Calculated properties

With r2SCAN ΔSCF on r2SCAN+rVV10 geometries, we obtain for a surface O atom (bonded to Si, and to In of the adsorbate; accepting an H bond from O; 0.4 Å below the adsorbate-free surface's top heavy atom) beside the adsorbed product of the step O-H* + InMe3 → O-InMe2* + CH4 on OH-terminated α-cristobalite SiO2(101) bearing 4.9 single Si–OH groups per square nanometer (θ = 0.61 nm⁻²) (remark: its lab check passed, but had no case like this; the product may have lower forms) an O 1s BE (vs. E_vac of the adsorbate-free surface, one-point calibration to experiment) of 536.08 eV, an oxygen 1s core-electron binding energy shift (ΔCEBE) from the same level in the substrate of -1.90 eV, an O 1s CLS in the initial-state approximation, relative to the substrate peak of -1.24 eV and a final-state term of ΔE_B(O 1s) relative to the substrate peak of -0.66 eV.

With r2SCAN ΔSCF, we obtain for P on Si's site next to interstitial F in zinc-blende SiGe (F-43m) (an ordered alloy, charge 0, atom: Ge with 3 Si at 2.41 to 2.43 Å, 1 P at 2.44 Å and 1 F at 2.94 Å, 2.4 Å from the defect) (remark: such values missed their lab check; one k-point can split like atoms by about 0.3 eV) a change in germanium 2p binding energy from its perfect-crystal value of 0.39 eV, a Ge 2p BE shift due to initial-state effects, relative to the perfect lattice of 0.37 eV and a core-hole screening component of the germanium 2p XPS chemical shift vs. the defect-free crystal of 0.02 eV.

Calculations on Li-Hf co-doped wurtzite AlN with 4.17% Li and 8.33% Hf on the cation sites (fully relaxed Al42Hf4Li2N48 supercell, one special quasi-random structure) with DFT (PBEsol) (remark: the same calculation in r2SCAN+rVV10 missed its lab check) yield a thickness-mode electromechanical coupling coefficient kt² of 11.5 %.

With r2SCAN+rVV10, we obtain for Pca2_1 HfO2:Mo with 12.5% Mo and 6.25% charge-compensating vacancies, both on the cation sublattice (stress-free, single Hf26Mo4O64 special quasirandom structure, collective polarization reversal through the nonpolar tetragonal intermediate) (remark: the tetragonal structure is distorted) an average anion displacement relative to the cations of 0.444 Å and an average effective charge carried by an anion during switching of -1.94 e.

Calculations on a slab model of the orthorhombic Pca21 Hf0.5Zr0.5O2 (001) surface (free-standing, 6 cation layers) (polar axis c, Hf and Zr in alternate planes, with 1 × (O added as a peroxide) on each face per 26 Å² cell, faces named by its polarization as cut) with r2SCAN+rVV10 (remark: not checked against measurements; the film left that phase as it relaxed, and what it became depends on the search) yield an average M–O_2c bond length on the positive polar face of 2.03 Å, a mean Bader charge q_B of μ_2-O at the surface on the positive side of the polarization of -1.26 e, an average M–O_3c bond length on the positive polar face of 2.05 Å, a mean Bader charge q_B of μ_3-O at the surface on the positive side of the polarization of -1.27 e, an average M–O_4c bond length on the positive polar face of 2.24 Å and a mean Bader charge q_B of μ_4-O at the surface on the positive side of the polarization of -1.36 e.

Calculations on scandium substituted on the hafnium site at the 180° domain wall on (100) in ferroelectric Pca2_1 HfO2 (with the tetragonal pattern reversed and the polar layers in register, charge -1, defect at (0, 0, 0) of the non-polar parent's cell, one defect per 51 Å² of wall, wall moving with oxygen crossing the cation plane) with r2SCAN+rVV10 (remark: not checked against measurements; uncorrected for its images' field, which can attract the wall) yield an activation energy of the single wall step that crosses the defect, taken in the easier direction of 0.052 eV, an E_a for the wall step through the defect, harder direction of 0.199 eV, a largest overall uphill energy for the domain wall to get past the defect, easier of the two directions of 0.203 eV and an overall barrier to wall passage through the defect, higher-barrier direction of 0.206 eV.

With hybrid DFT (HSE06), we obtain for Be on Al's site in wurtzite AlN (P63mc) (in its lowest form at each charge) (remark: not checked against measurements) a relaxation volume in charge state -1 with the Fermi level at the valence band maximum of -4.0 Å³, a relaxation volume ΔV_rel of the -1 charge state, Fermi energy at the conduction band edge of -11.0 Å³, a strain derivative of the defect formation energy, dE_f/dε, for biaxial tension in the (001) plane, q = -1, E_F at the VBM of -26 meV/% and a dE_f/dε (uniaxial stress ∥ [100], tensile ε > 0, q = -1, E_F = E_VBM) of -9 meV/%.

Calculations on one Ar atom in methyl-terminated OSG (SiCOH) with Me/Si = 1.0 (Si22C22O33H66 cell) with r2SCAN on r2SCAN+rVV10 geometries (remark: not checked against measurements; the glass is a bond-switching model; in some cells the top is approximate, as no saddle converged, or the gas only turns or shifts at the saddle, or one of the path's saddles is unconfirmed, so the barrier may be too low) yield a median permeation activation energy E_P (5 cells, maximum along the most favorable pathway through the glass, measured from the free gas) of 0.44 eV and a median of E_TS − E_min for diffusion over 5 cells (TS: highest point of the easiest path through the glass, min: lowest-energy site) of 0.47 eV.